[LAK with a full core hole on r2SCAN geometries] amorphous In-Ga-Zn-O (In:Ga:Zn = 1:3:2), O atom (of a hydroxyl; neighbours Ga at 1.83 Å (which has 4 O), Zn at 1.92 Å (4 O); H at 0.981 Å; 0.98 Å from the defect) at interstitial H (charge +1; as a hydroxyl; nearest metals Ga at 2.4 Å, Zn at 2.6 Å, Ga at 2.7 Å, Ga at 2.9 Å and Zn at 3.0 Å), broadening = 1 eV, energy calibrated to expt. ZnO peak (remark: not checked against measurements; a learned potential made the glass): O K-edge XANES peak height (absolute cross section, peak 1 of 2) = 1.52 Mb, X-ray absorption cross-section σ at the 2nd of 2 O K-edge peaks = 0.43 Mb